Q: What does PET-OMAD-S (machine-learned potential) give for 2H-InCuO2 (P63/mmc) (uniaxial strain ∥ [0001]: +2%)?
A: The E_strain is 4.244 meV atom⁻¹ and the σ_uniaxial (tensile > 0) is 4.924 GPa.

Task: estimate the DFT (PBEsol) result for NbLuO4 (P2/c).
Answer: atomic volume 11.7 Å^3/atom